Computed values

Q: What does HSE06 hybrid DFT give for Sc4TaCd5 [P4/mmm, #123]?
A: The density of states within about 0.2 eV of the Fermi energy is 0.549 states/eV per atom.

Q: What does DFT (PBEsol) give for BaCu2TiS4 [I222] (at 4.5 GPa) (remark: doubtful: the gap is so narrow that the bands may be inverted)?
A: The electron effective mass is 0.27 mₑ.

Q: What does r2SCAN meta-GGA give for orthorhombic LaInO3 [Pnma, #62] (biaxial ε_∥ = +1.2%, (001) plane)?
A: The orientationally averaged effective hole mass (harmonic average) is 1.108 mₑ, the energy difference ΔE with respect to the unstrained lattice is 2.652 meV atom⁻¹ and the average of the two in-plane principal stresses (tension taken as positive) is 2.656 GPa.

Task: estimate the r2SCAN-L result for Re4Fe2PtPd3 [P4mm, #99].
Answer: net spin moment 0.39 μB per atom